Calculated properties

Compound, Symmetry, System, Theory, Result, experiment
MnO3Tc, No. 161, -, r²SCAN+U, bulk modulus 206 GPa, -
VOF, Pna21, -, r²SCAN+U, net magnetic moment 0.67 μB per atom, -
CaFe8In4V2O24, P-3m1, -, r²SCANh, formation energy -2.04 eV per atom, -
Ba3O16Rh8, No. 115, -, r²SCAN, formation energy -1.33 eV per atom, -
IrLi4O4, No. 87, -, r²SCANh, computed band gap 2.31 eV, -
ZrV2H, C2, -, r²SCAN, net magnetic moment 0.00 μB per atom, -
CdHgPt2, No. 123, -, r²SCAN, density 16.90 g/cm³; energy above competing phases 42 meV/atom; cohesive energy 3.45 eV/atom; states at Fermi level 0.27 per eV per atom, -
Ir2NiS4, No. 227, -, r²SCAN+rVV10, density 8.29 g/cm³; cohesive energy 5.11 eV/atom; states at Fermi level 0.535 per eV per atom, -
Si3Ti2Y2, No. 15, -, r²SCAN, density 4.48 g/cm³; energy above competing phases 91 meV/atom; cohesive energy 5.27 eV/atom; states at Fermi level 0.65 per eV per atom, -
BeF6Mn2, No. 68, "double counting: following, bands: r2scan, kelvin: 600", "r²SCAN+DMFT at 600 K, paramagnetic", gap of the paramagnet by DMFT 6.3 eV; paramagnet's largest lasting local moment along one axis by DMFT 4.94 μB; largest instantaneous local moment along one axis by DMFT 4.95 μB, -
Ga4O12Ti3, No. 1, NSP calculation, r²SCAN+U, computed least direct gap 2.70 eV, -
NiPtZr, No. 62, -, r²SCAN, volume 16.4 Å³ per atom, -
HfLaNbO5, No. 61, -, r²SCAN, density 7.85 g/cm³; energy above competing phases 69 meV/atom; cohesive energy 7.28 eV/atom, -
KAgF4 (potassium tetrafluoroargentate), No. 63, -, HSE06, computed least direct gap 4.22 eV; density 3.40 g/cm³; energy above competing phases 16 meV/atom, "KAgF4 (KBrF4 type, I4/mcm): density = 3.81 g/cm³ (powder, X-ray density)"
ZnTi2Te4, Fd-3m, -, r²SCAN, largest atomic moment 0.94 μB; magnetisation 0.12 T; size of the spin polarisation at Fermi level 98 %; lead of parallel spins over the best other order 9 meV per magnetic atom, -
GeMn3V2, No. 164, -, r²SCAN, bulk modulus 113 GPa, -